Calculated properties

r2SCAN+rVV10//rev-vdW-DF2 gives Ir(CO)* on Ir(211) (remark: the same calculation in rev-vdW-DF2 missed its lab check) a formation energy ΔEf with respect to solid iridium and gaseous CH4, H2O and H2 of 0.94 eV.

ωB97M-V//r2SCAN+rVV10 predicts that H2 adsorbed on methyl-modified amorphous SiO2 (SiOCH surrogate, 2.8 Si-CH3 and 1.4 OH groups/nm²) with O-H* converted to O-MoO2Br* by MoO2Br2 through HBr elimination (surface cell area 1.45 nm²) (remark: not checked against measurements; one patch of a glass that a learned potential made; the slab may have a lower form) has a ΔE_ads for the molecularly adsorbed state (negative = stable) of -0.07 eV.

rev-vdW-DF2//r2SCAN+rVV10 predicts that the removal of one surface atom as ZnBr2(g) on initially clean amorphous InGaZnO4 with 6.0 O atoms per nm² each replaced by 2 Br (1.16 nm² supercell) (remark: not checked against measurements; a rebuilt layer, which a real surface needn't reach; an upper bound; one patch of a glass that a learned potential made) has an energy of removal at the most favourable site found, using surface ligands where any are needed of 2.47 eV.

ωB97M-V/C-PCM//B3LYP-D4 predicts that the formation of HfF(OH)3 and Ti(OH)4 from HF and Ti(OH)3(OHf(OH)3) in an aqueous medium (1 mol dm⁻³ in pure water, undissociated forms, no explicit solvent) (remark: checked against only a few measurements) has a ΔrG(25 °C) of -39.4 kJ mol⁻¹.

optB88-vdW//r2SCAN+rVV10 gives MoOF4 adsorbed on amorphous HfO2 with 6.7 OH per nm² (1.19 nm² cell) (remark: not checked against measurements; includes a rearrangement of the surface; one patch of a glass that a learned potential made; the adsorbed molecule has a nearly broken bond) a ΔE_ads for the molecularly adsorbed state (negative = stable) of -2.20 eV.

B2GP-PLYP-D3(BJ)//ωB97X-D3(BJ) gives gaseous HfCpCl (name: chloro(cyclopentadienyl)hafnium) (remark: not checked against measurements) an anion vertical detachment energy of 0.75 eV.

B2GP-PLYP-D3(BJ)//ωB97X-D3(BJ) predicts that the gas-phase dissociative electron attachment e⁻ + Mo(NtBu)Br → Mo(NtBu) + Br⁻ (remark: not checked against measurements; a ground state's spin is unsure; spin-contaminated) has a thermochemical reaction threshold ΔE(0 K) of 1.24 eV.

harmonic transition-state theory on optB88-vdW//rev-vdW-DF2 gives the reaction Ti(CH3NCH2)(N(CH3)2)Cl2* → Ti(N(CH3)2)Cl2* + CH3NCH2* on Al-terminated Al3Ti(110) (remark: the same calculation in rev-vdW-DF2 missed its lab check on barriers) a log10 of the rate constant of the forward reaction in s⁻¹ at 200 °C of 9.6, a log10 of the rate constant of the forward reaction in s⁻¹ at 300 °C of 10.3, a log10 of the rate constant of the forward reaction in s⁻¹ at 400 °C of 10.7 and a base-10 logarithm of the per-site reverse rate constant in s⁻¹ at 300 °C and unit coverages of 10.6.

optB86b-vdW gives a bilayer of H-WSTe (Te-W-S from the bottom) on MoSe2 sliding from AbA BaB to AbA CbC stacking (site order bottom to top, uppercase = anion, coherently strained layers) (remark: not checked against measurements) a unit-cell parameter of 3.317 Å, a change in the electrostatic potential discontinuity, top-side minus bottom-side vacuum of 15.9 mV and a magnitude of ΔP_2D/2 on switching (out-of-plane dipole per unit area) of 0.070 pC/m.

PBE0-D3(BJ)//ωB97X-D3(BJ) gives the gas-phase conversion of (C5H5)Ni(allyl) to (C5H5)NiH by SiH2Cl2 with release of SiHCl2CH2CHCH2 (remark: not checked against measurements; the saddle lies below the separated products; part of the path wasn't followed, so the barrier may be higher) an activation enthalpy at 298 K relative to the separated reactants on the singlet surface of 71.9 kJ mol⁻¹.

HSE06 hybrid DFT gives tetragonal (P42/nmc) ZrO2 with La on 12.5% of the cation sites and compensating vacancies on 3.12% of the O sites, with the dopants filling adjacent cation planes in turn, normal to the polar phase's a axis (stress-free, Zr28La4O62 cell) (remark: not checked against measurements; the tetragonal cell is distorted, and is tetragonal only on average; the cell is held, and may deform if free) a mean high-frequency relative permittivity of 4.60.

HSE06 hybrid DFT gives ruthenium adatom on a free-standing trigonal-prismatic (2H) WSe2 monolayer (remark: the same atoms are lower as another defect; such values missed their lab check) a transition level ε(0/+) measured from the VBM of 0.70 eV, a donor ionization energy (0/+) of 1.37 eV, a (+1/0) transition level referenced to vacuum of -4.77 eV, an acceptor ionization energy (−/0) of 1.90 eV, a transition level ε(−/0) measured down from the CBM of 0.17 eV and a (0/-1) transition level referenced to vacuum of -3.57 eV.

r2SCAN meta-GGA predicts that Cl-covered fluorite CoSi2(111) (Si-terminated substrate, 4.1 adatoms per nm², randomly placed and annealed) (average of 2 samples, as-cut top layer 0.77 Å above the next (Co) layer, surface cell area 147 Å²) (remark: not checked against measurements) has a k∥-conserving fraction of electron reflection of 0.30 and an interband reflection probability of electrons of 0.52.

a mean-field microkinetic model on r2SCAN+rVV10//rev-vdW-DF2 (worse than guessing on published processes) gives thermal ALD of Mo on Mo(110) from MoOCl3, then (CH3)3CNH2 (doses: 10 Pa for 2 s then 100 Pa for 10 s, with 5 s purges) (remark: this model missed its lab check; saturation is unsure, as dense layers rebuild the surface; no growth of Mo, with solid MoO2 favoured; that may be false, as this functional puts deposition too far uphill) a net growth per cycle (GPC) of Mo at 200 °C of 0.00 atoms/nm², a net growth per cycle (GPC) of Mo at 300 °C of 0.00 atoms/nm² and a net growth per cycle (GPC) of Mo at 400 °C of 0.00 atoms/nm².

CCSD(T)//ωB97X-D3(BJ) gives the gas-phase dissociative electron attachment e⁻ + ScCl2(NHMe) → ScCl(NHMe)⁻ + Cl (remark: not checked against measurements) a thermochemical reaction threshold ΔE(0 K) of 4.25 eV.

LAK on r2SCAN geometries gives an In atom (bonded to 5 O and 1 H; to 5 O without the defect; 2.09 Å from the defect) at interstitial H (charge -1; as H on metal; nearest metals In at 1.7 Å, In at 2.1 Å, Zn at 2.9 Å, Ga at 3.0 Å and In at 3.1 Å) in amorphous In-Ga-Zn-O (In:Ga:Zn = 4:2:3) (remark: such values missed their lab check, which had only other elements; a learned potential made the glass; usually not the lowest form at this charge) a ¹¹⁵In C_Q of -139 MHz.

r2SCAN with half a core hole gives an O atom (neighbours In at 2.10 Å (which has 6 O), In at 2.11 Å (5 O), Zn at 2.14 Å (4 O), In at 2.18 Å (4 O); 2.7 Å from the defect) at an O vacancy (charge 0; the missing O was bonded to 3 In and 1 Zn; nearest metals Zn at 1.9 Å, In at 2.0 Å, In at 2.1 Å, In at 2.3 Å and In at 3.7 Å) in amorphous In-Ga-Zn-O (In:Ga:Zn = 4:1:1) (broadening width 1 eV, energies corrected to reproduce the experimental peak in ZnO) (remark: such values missed their lab check; a learned potential made the glass; it may ionize in a larger cell) an O K-edge absorption onset at a cross section of 0.25 Mb of 530.38 eV, a centroid energy of the O K-edge absorption spectrum between 528 and 548 eV of 538.18 eV, an energy of the 1st of 4 peaks in the oxygen K-edge X-ray absorption spectrum of 533.4 eV, an energy of the 2nd of 4 peaks in the O K-edge XANES of 537.8 eV, an O K-edge XAS peak energy E_peak (3rd of 4) of 540.0 eV and a photon energy of the 4th of 4 absorption maxima at the oxygen K edge of 543.0 eV.

r2SCAN + a Boltzmann size-effect model gives Li2AuGa in F-43m, cubic ((110)-oriented single crystal, current direction [1-10], completely diffuse boundary scattering at the surfaces) (remark: not checked against measurements; its bulk resistivity comes from a calculation that missed its lab check) a thin-film resistivity at 295 K and 5 nm thickness of 15.2 uOhm cm, a thin-film resistivity at 295 K and 10 nm thickness of 12.0 uOhm cm and a thin-film resistivity at 295 K and 20 nm thickness of 10.2 uOhm cm.

r2SCAN-D4/SMD//B3LYP-D4 gives the aqueous cleavage of the Si-Ge bond of Si(OSiH3)3-GeH3 (a cluster model of SiGe under its native oxide) by HF (associative attack at 1 molar etchant, with 3 more water molecules included explicitly) (remark: this method missed its lab check; in ωB97M-V/SMD it lies below a neighboring minimum, so is no barrier from that side) a ΔG(TS3, H transfer) vs. separated reactants at 25 °C of 26.2 kJ mol⁻¹.

r2SCAN+rVV10 predicts that Mg-doped polar orthorhombic HfO2 (Pca2₁) with Mg on 3.12% of cation sites and charge-compensating vacancies on 1.56% of O sites (stress-free, Hf31MgO63 SQS supercell, one configuration) (remark: not checked against measurements) has a mean high-frequency relative permittivity of 4.66.

r2SCAN+rVV10 gives the reaction Si-OH + H2O → Si-OH + H2O of one molecule with one Si-OH bond in amorphous SiO2 network averaging 1/6 OH group per Si atom (model stoichiometry Si36O75H6) (at one 1.61 Å bond picked as typical, with the attacked Si bonded to 4 O, and the leaving O to 1 H and 1 Si at an angle of 127° to the bond, with the molecule beside it, before it reacts) (remark: the glass is a bond-switching model) a Bader charge on Si at the site of attack of 3.26 e, a Bader charge on the leaving O atom of -1.48 e, a Bader charge of the oxygen from the molecule of -1.25 e and a net atomic charge of the transferred H from Bader analysis of 0.61 e.

rev-vdW-DF2//r2SCAN+rVV10 predicts that SiCl4 adsorbed on GaAs(100)-(2×2), ending in As-S pairs (0.78 intact molecules per nm²) (remark: not checked against measurements) has an energy of adsorption, negative when adsorption is favorable of -0.46 eV.

PBE0-D3(BJ)//ωB97X-D3(BJ) predicts that the gas-phase ion-pair formation e⁻ + SnMeBr → SnMe⁺ + Br⁻ + e⁻ (remark: not checked against measurements) has a thermochemical reaction threshold ΔE(0 K) of 6.98 eV.

r2SCAN meta-GGA predicts that vacant O site in amorphous In2O3 (180-atom supercell, sample 6, EF at the CBM, referenced to ½O2) (remark: a learned potential made the glass; not checked against measurements; corrected for the glass's own relaxation) has a formation plus migration energy for long-range diffusion, from the lowest-energy site, charge state +2 of 2.23 eV.